Calculated properties

* Mn/Cu(100) (single adatom, 3% biaxial tensile strain): r²SCAN+rVV10 distance to the nearest Cu atom (at the easiest hop's saddle) 2.40 Å, height above the clean surface's outermost atom (at the easiest hop's saddle) 1.90 Å, Bader charge (at the easiest hop's saddle) 0.51 e, magnitude of its Hirshfeld spin moment (at the easiest hop's saddle) 4.99 μB
* tetragonal SrTiO₃ (space group I4/mcm), osmium replacing titanium (Os_Ti), charge +3, spin 1/2, about C1 symmetry, nucleus: Os with 6 O at 1.82 to 1.89 Å, part of the defect and with the most spin: PBEsol on HSE06 geometries (remark: some of the distortion may be the host's own) net spin on the atom (in its Voronoi cell) 0.503 electrons
* breakup of surface-bound RhCl(CO)₂ into adsorbed RhCl(CO) and CO fragments on the (211) face of rhodium already carrying 7.5 CH₃ per square nanometer, slab area 1.07 × 10⁻¹⁴ cm² per cell: harmonic transition-state theory on optB88-vdW//rev-vdW-DF2 (remark: the same calculation in rev-vdW-DF2 missed its lab check on clean surfaces' barriers; the layer rearranges into a higher form than its reference, and a lower one may exist; may be too fast, as any rise to the separated fragments isn't counted) log10 of the forward rate constant in s⁻¹ (200 °C) 8.6, log10 of the forward rate constant in s⁻¹ (300 °C) 9.4, log10 of the forward rate constant in s⁻¹ (400 °C) 9.9, log10 of the reaction probability per collision from the gas (300 °C, if the layer doesn't block it) 0.0
* monolayer α-In₂Se₃-type In₂SSe₂ whose planes run S, In, Se, In, Se from the bottom, polar initial geometry, 4-coordinated metal lower and 6-coordinated metal upper, then relaxed: r2SCAN meta-GGA (remark: not checked against measurements; another form is lower than the polar one) valence band maximum relative to the vacuum above -6.627 eV, conduction band minimum relative to the vacuum above -5.743 eV
* aqueous protolytic equilibrium [Au(C₅H₇O₂)(H₂O)₃]²⁺ ⇄ [Au(C₅H₇O₂)(OH)(H₂O)₂]⁺ + H⁺, ligand, in any protonation state: acetylacetonate: r²SCAN-D4/SMD//B3LYP-D4 with no outer waters and a literature proton hydration energy (remark: the same calculation in ωB97M-V/SMD missed its lab check; the method's mean absolute error on like measurements is 4.0 log units; a structure keeps a stray imaginary mode) pKa at 25 °C -9.2
* anatase TiO₂, iron replacing titanium (Fe_Ti), spin-polarized, total moment 4 μB at charge state +2 and 3 μB at charge state +1: DD-r²SCAN (remark: the same atoms are lower as another defect; the spin is unsure; the carrier changes its orbital on the way; from an extrapolated curve; such barriers missed their lab check, and real ones can be far lower) classical capture barrier from the configuration-coordinate curves (electron capture at charge +2) 0.72 eV
* Mg at the coincidence interface of Rh(111) with bcc Ta(110), one solute atom per 0.75 nm², matched at 6:5 surface cells, rotated by 19.5°, Ta strained by -0.4% and -2.4%: r2SCAN meta-GGA (remark: this method missed its lab check; an idealized interface, with no sites tried inside the Ta; the host has moments that may be an artifact; the conductor would break within itself first) Rice-Wang change in the work of separation per solute atom (negative if embrittling) (solute on the Rh fracture surface) -0.52 eV, change in the work of separation per area (solute on the Rh fracture surface) -0.11 J/m²
* adsorbate-free m-HfO₂(-111), ligand transfer O* + TaF5 → O-TaF4* + F*, which hands F to a top Hf atom (originally bonded to 6 O), periodic surface cell, 1.31 nm² in area: rev-vdW-DF2//r²SCAN+rVV10 (remark: not checked against measurements) adsorption energy before reaction (negative if bound) -3.01 eV, reaction energy (from the separated reactants to the product) -2.76 eV
* MFM capacitor at 0 V (ferroelectric: tetragonal P4mm PbZr₀.₅Ti₀.₅O₃ (001), both electrodes: Au (001)), 17 cation planes thick, ending in (Zr,Ti)O2, ordered alloy, fcc Au strained to fit the film, abrupt single-domain model, planes counted from the interface that the polarization points away from: r²SCAN+rVV10 (remark: not checked against measurements) mean cation Bader charge in cation plane 1 2.41 e, mean cation Bader charge in cation plane 2 1.42 e, mean cation Bader charge in cation plane 3 2.47 e, mean cation Bader charge in cation plane 4 1.40 e, mean cation Bader charge in cation plane 5 2.47 e, mean cation Bader charge in cation plane 6 1.40 e
* GaN, arsenic–manganese defect pair (As_N–Mn_Ga), lowest-energy structure taken separately for each charge: HSE06 hybrid DFT (remark: not checked against measurements) relaxation volume (charge +1, Fermi level at the valence band top) 15.4 Å³, relaxation volume (charge +1, Fermi level at the conduction band bottom) 21.5 Å³, slope of the formation energy with tensile biaxial strain in the (001) plane (charge +1, Fermi level at the valence band top) -387 meV/%, slope of the formation energy with tensile strain under uniaxial stress along [100] (charge +1, Fermi level at the valence band top, minimum over orientations) -179 meV/%, slope of the formation energy with tensile strain under uniaxial stress along [100] (charge +1, Fermi level at the valence band top, maximum over orientations) -108 meV/%
* iridium (111) surface, bare before adsorption, with 3.9 × 10¹⁴ O atoms/cm² adsorbed, reaction O(g) → O(surface), periodic surface cell, 0.76 nm² in area: RPBE//r²SCAN+rVV10 (remark: r2SCAN+rVV10 missed its lab check) mean reaction energy (from zero up to this coverage) -4.29 eV
* short-circuited Ru/wz-AlN/Ru heterostructure with all layers (0001)-oriented, 8 cation planes thick, hcp Ru strained to fit the film, abrupt single-domain model, with 1/3 H added for each outermost cation at its top interface, polarized away from the top interface: r²SCAN+rVV10 (remark: not checked against measurements; sensitive to the k-mesh; sensitive to the k-mesh in the reference capacitor) shift of the top interface's electron barrier from the stoichiometric interface's 0.06 eV